[r2SCAN+rVV10] Tl2PaNpSe4 in P2/m: nearest neighbours (Pa–Se) = 2.89 Å, nearest neighbours (Np–Se) = 2.94 Å, nearest neighbours (Tl–Se) = 3.27 Å
[r2SCAN+rVV10] Pa₂OBr₈ in Immm: nearest neighbours (Pa–O) = 2.06 Å, nearest neighbours (Pa–Br) = 2.66 Å
[r2SCAN] Ga₂AuIrCa in P4/nmm: nearest neighbours (Ir–Ga) = 2.41 Å, nearest neighbours (Au–Ga) = 2.60 Å, nearest neighbours (Ca–Ga) = 3.28 Å
[r2SCAN+U+rVV10] TiSrTlCl₆ in Cc: nearest neighbours (Ti–Cl) = 2.41 Å, nearest neighbours (Sr–Cl) = 2.94 Å, nearest neighbours (Tl–Cl) = 3.07 Å
[r2SCAN] Zn₈Ca₃ in Immm: nearest neighbours (Zn–Zn) = 2.50 Å, nearest neighbours (Ca–Zn) = 3.14 Å
[r2SCAN] Pd₁₄MnCr in P4/mmm: nearest neighbours (Cr–Pd) = 2.73 Å, nearest neighbours (Pd–Pd) = 2.73 Å, nearest neighbours (Mn–Pd) = 2.74 Å
[r2SCAN] AlCo₂ScC in Cmcm: nearest neighbours (Co–C) = 1.71 Å, nearest neighbours (Co–Al) = 2.34 Å, nearest neighbours (Sc–C) = 2.50 Å
[r2SCAN] Mg3RhIn3 in P63/mmc: nearest neighbours (Rh–In) = 2.76 Å, nearest neighbours (Mg–Rh) = 2.77 Å
[r2SCAN] In₃Ba₉O₂ in P3̄m1: nearest neighbours (Ba–O) = 2.65 Å, nearest neighbours (Ba–In) = 3.92 Å
[r2SCAN] Ag8In4Ga in Pmm2: nearest neighbours (Ag–Ga) = 2.55 Å, nearest neighbours (Ag–Ag) = 2.85 Å, nearest neighbours (Ag–In) = 2.86 Å, nearest neighbours (In–Ga) = 3.15 Å
[r2SCAN+rVV10] C34H18O2 in C2: nearest neighbours (C–H) = 1.08 Å, nearest neighbours (C–O) = 1.22 Å, nearest neighbours (C–C) = 1.37 Å
[r2SCAN] NbTi₂P in Pnma: nearest neighbours (Ti–P) = 2.48 Å, nearest neighbours (Nb–P) = 2.59 Å
[r2SCAN] InPd₅Y₁₂ in Immm: nearest neighbours (Y–Pd) = 2.74 Å, nearest neighbours (Y–In) = 3.36 Å
[r2SCAN+rVV10] Yb₂KRbP₂ in P4mm: nearest neighbours (Yb–P) = 2.82 Å, nearest neighbours (K–P) = 3.34 Å, nearest neighbours (Rb–P) = 3.37 Å
[r2SCAN] RuMn₃Nb₂ in C2/m: nearest neighbours (Mn–Mn) = 2.49 Å, nearest neighbours (Mn–Ru) = 2.52 Å, nearest neighbours (Nb–Ru) = 2.91 Å
[r2SCAN+rVV10] TaO₂F₅ in Imm2: nearest neighbours (O–O) = 1.21 Å, nearest neighbours (Ta–F) = 1.86 Å
[r2SCAN+rVV10] Ba₂LiRbI₆ in R3: nearest neighbours (Li–I) = 3.05 Å, nearest neighbours (Ba–I) = 3.39 Å, nearest neighbours (Rb–I) = 3.48 Å
[r2SCAN] NaLaGa4 in P-6m2: nearest neighbours (Ga–Ga) = 2.65 Å, nearest neighbours (Na–Ga) = 2.94 Å, nearest neighbours (La–Ga) = 3.08 Å
[r2SCAN+rVV10] ULa₃Tl₃S₈ in R3̄m: nearest neighbours (U–S) = 2.73 Å, nearest neighbours (La–S) = 2.88 Å, nearest neighbours (Tl–S) = 3.25 Å
[r2SCAN] SrCaTiO4 in I4mm: nearest neighbours (Ti–O) = 1.92 Å, nearest neighbours (Ca–O) = 2.33 Å, nearest neighbours (Sr–O) = 2.38 Å
[r2SCAN] Al₃MgBa in I4̄m2: nearest neighbours (Al–Al) = 2.69 Å, nearest neighbours (Mg–Al) = 2.81 Å, nearest neighbours (Ba–Al) = 3.54 Å
[r2SCAN] Hf2V4Si3C3 in C2/c: nearest neighbours (V–C) = 2.00 Å, nearest neighbours (Hf–C) = 2.26 Å, nearest neighbours (V–Si) = 2.58 Å
[r2SCAN] Pt₅NiMg₄ in P4/mmm: nearest neighbours (Ni–Pt) = 2.60 Å, nearest neighbours (Mg–Pt) = 2.73 Å
[r2SCAN+U] Cu₃KCl₆ in C2/m: nearest neighbours (Cu–Cl) = 2.31 Å, nearest neighbours (K–Cl) = 3.17 Å